First-principles data

monoclinic HfO2 (P21/c), Ca on Hf's site next to interstitial Cu, charge +2, spin 1/2, about C1 symmetry, nucleus: Hf with 7 O at 2.04 to 2.23 Å, 2.1 Å from the atom with the most spin; r2SCAN on HSE06 geometries (remark: the isotropic part lacks core polarization); ¹⁷⁷Hf isotropic hyperfine parameter a_iso -14.4 MHz; axial part (A∥ − A_iso)/2 of the ¹⁷⁷Hf hyperfine tensor -0.51 MHz
hafnium silicate (HfSiO4) (#141), O vacancy paired with a F substitutional on O, charge -2, spin 1/2, about Cs symmetry, nucleus: Hf with 7 O at 2.20 to 2.72 Å and 1 Si at 2.51 Å, with the most spin; r2SCAN on HSE06 geometries (remark: hardly checked against measurements for such a metal; the orbital term is left out, and may be large; the isotropic part lacks core polarization); ¹⁷⁷Hf isotropic hyperfine parameter a_iso -50.8 MHz; axial part (A∥ − A_iso)/2 of the ¹⁷⁷Hf hyperfine tensor -9.66 MHz